When La2PtGa7 (P-4m2) is calculated with DFT-r2SCAN, the principal EFG component V<sub>zz</sub> at the La site is -3.40 ×10²¹ V/m², the La quadrupolar asymmetry parameter η<sub>Q</sub> is 0.02, the magnitude of the La quadrupole coupling constant is 17.0 MHz and the highest ν<sub>NQR</sub>(La) is 3.63 MHz.

When C<sub>18</sub>H<sub>26</sub>CuN<sub>4</sub>O<sub>4</sub> (P-1) is calculated with r2SCAN+rVV10, the effective density of states for holes at T = 300 K is 6.8e+20 cm⁻³, the spacing between the uppermost valence band and the next one of like spin is 0.28 eV and the E<sub>VBM</sub> − E<sub>VBM</sub>(opposite spin) is 0.32 eV.

When La<sub>8</sub>RhGa<sub>2</sub> (C2/m) is calculated with DFT-r2SCAN, the average QTAIM charge of La is 0.71 e, the average QTAIM charge of Rh is -2.13 e and the average QTAIM charge of Ga is -1.76 e.

We ran r2SCAN+U on NaRuMo<sub>2</sub>O<sub>8</sub> (C2/m) and found that its valence band edge splitting ΔE<sub>v</sub> between spin channels is 0.36 eV and its energy of the other spin channel's band edge above the conduction band minimum is 0.82 eV.

When FrYTe<sub>2</sub> (R-3m) is calculated with r2SCAN+rVV10, the volume is 39.8 Å3/atom.

When Cr2RhTe6 (P-31m) is calculated with r2SCAN+rVV10, the elastic constant C<sub>11</sub> is 77.0 GPa, the elastic constant C<sub>12</sub> is 35.1 GPa, the elastic constant C<sub>13</sub> is 31.5 GPa, the elastic constant C<sub>33</sub> is 46.2 GPa, the elastic constant C<sub>44</sub> is 12.8 GPa and the elastic constant C<sub>15</sub> is 6.0 GPa.

When LiLuP<sub>2</sub>S<sub>6</sub> (C2/c) is calculated with r2SCAN+rVV10, the hole density-of-states effective mass is 5.6 m0, the effective density of states for holes at T = 300 K is 3.3e+20 cm⁻³ and the energy spacing of the two uppermost valence bands is 0.00 eV.

We ran DFT-r2SCAN on Hf<sub>3</sub>ZrGe<sub>2</sub> (Fmm2) and found that its 5d-projected local density of states at the Fermi level per eV per hafnium atom is 0.52, its 4d-projected local density of states at the Fermi level per eV per zirconium atom is 0.51, its 4s-projected local density of states at the Fermi level per eV per germanium atom is 0.011 and its 4p-projected local density of states at the Fermi level per eV per germanium atom is 0.091.

When KNaZrS<sub>3</sub> (C2/c) is calculated with r2SCAN+rVV10 shifted to the HSE06 gap, the direct-transition absorption onset at α = 1 × 10⁴ cm⁻¹ is 3.04 eV, the computed optical absorption onset relative to E<sub>g</sub> is 0.24 eV, the direct-transition absorption onset at α = 10 × 10⁴ cm⁻¹ is 3.29 eV, the direct contribution to the absorption coefficient at 589 nm is 0.00 per μm and the ideal solar cell efficiency for a 0.5 μm thick absorber with direct absorption only is 3.7 %.

We ran r2SCAN+rVV10 on CsPuCl<sub>14</sub> (C2) and found that its net spin moment is 0.17 μB per atom.

We ran DFT-r2SCAN on Ca<sub>4</sub>Cu<sub>3</sub>Ge (Pmm2) and found that its average QTAIM charge of Ca is 1.32 e, its average QTAIM charge of Cu is -1.23 e and its average QTAIM charge of Ge is -1.58 e.

When Ba<sub>2</sub>In<sub>3</sub>Ga (Cm) is calculated with DFT-r2SCAN (remark: metallic, and in good metals electrons carry most of the heat), the Pugh's ductility index (B/G) is 1.37, the P-wave velocity V<sub>P</sub> is 3.36 km/s, the transverse elastic wave velocity v<sub>t</sub> is 2.04 km/s, the average sound speed v<sub>avg</sub> is 2.26 km/s, the Debye characteristic temperature is 214 K and the amorphous limit of the lattice thermal conductivity is 0.42 W/(m·K).

We ran DFT-r2SCAN on TlCuHfSeS<sub>2</sub> (Cmcm) and found that its m<sub>e</sub>* is 0.72 m0.

We ran DFT-r2SCAN on Ta<sub>5</sub>Sn<sub>2</sub>Si (I4/mcm) and found that its 5d-projected local density of states at the Fermi level per eV per tantalum atom is 0.55, its 5s-projected local density of states at the Fermi level per eV per tin atom is 0.014, its 5p-projected local density of states at the Fermi level per eV per tin atom is 0.12 and its 3p-projected local density of states at the Fermi level per eV per silicon atom is 0.062.

We ran DFT-r2SCAN on MgPd4GaAl2 (R-3m) and found that its Pd 4d orbital occupancy per atom is 9.4, its palladium 4d band centre (filled states only, Fermi level at zero) is -3.83 eV, its Ga 4s orbital occupancy per atom is 1.0, its gallium 4s band centre (filled states only, Fermi level at zero) is -7.88 eV, its Ga 4p orbital occupancy per atom is 2.3 and its gallium 4p band centre (filled states only, Fermi level at zero) is -4.29 eV.

When Lu<sub>2</sub>(CN<sub>2</sub>)<sub>3</sub> (R32) is calculated with r2SCAN shifted to the HSE06 gap, the index of refraction at 589 nm for light polarized perpendicular to the c-axis is 1.74 and the c-axis refractive index at 589 nm is 2.39.

We ran DFT-r2SCAN on ZrVFe (Amm2) and found that its net spin moment is 0.00 μB per atom.

We ran DFT-r2SCAN on LaPd4Sb2 (P42/mnm) and found that its real part of the dielectric function at 633 nm is -2.3 and its imaginary part of the dielectric constant at a wavelength of 633 nm is 15.

We ran r2SCAN+rVV10 on SrLaTeSe (R3m) and found that its DOS(E<sub>F</sub>) (with SOC) is 0.48 per eV per atom.

We ran DFT-r2SCAN on RbK3As2O5 (Cm) and found that its principal EFG component V<sub>zz</sub> at the Rb site is 7.99 ×10²¹ V/m², its Rb quadrupolar asymmetry parameter η<sub>Q</sub> is 0.06, its magnitude of the Rb quadrupole coupling constant is 25.8 MHz and its highest ν<sub>NQR</sub>(Rb) is 12.9 MHz.

We ran DFT-r2SCAN on ZrAu<sub>4</sub>Ga<sub>2</sub> (R-3m) and found that its rigidity modulus is 26.9 GPa, its elastic modulus is 75.2 GPa, its Poisson's ratio ν is 0.40, its D<sub>calc</sub> is 13.1 g/cm³, its bulk modulus under hydrostatic loading is 116 GPa and its universal anisotropy factor A<sub>U</sub> is 0.31.

We ran DFT-r2SCAN on La3Gd5O12 (I212121) and found that its distance between the nearest gadolinium and oxygen atoms is 2.27 angstrom and its distance between the nearest lanthanum and oxygen atoms is 2.38 angstrom.

When SrFeIrO<sub>5</sub> (P-1) is calculated with r2SCAN+U, the Fe 3d orbital occupancy per atom is 5.8, the centre of gravity of the occupied Fe 3d states with respect to the top of the valence band is -6.00 eV, the Ir 5d orbital occupancy per atom is 6.3, the centre of gravity of the occupied Ir 5d states with respect to the top of the valence band is -4.41 eV, the O 2p orbital occupancy per atom is 5.0 and the centre of gravity of the occupied O 2p states with respect to the top of the valence band is -3.77 eV.

We ran DFT-r2SCAN on HfRu2Zn (P4/mmm) and found that its size of the spin moment per ruthenium atom with spin-orbit interaction included is 0.32 Bohr magnetons and its total spin mag. moment incl. SO coupling is 0.58 μB per formula unit.